Computed values

Crystal & Space group & Method & Volume [Å³ per atom] \\
\hline
RbLiLa2S4 & R-3m & r²SCAN+rVV10 & 27 \\
Be₂AcSeBr₅ & P4̄2₁m & r²SCAN+rVV10 & 27 \\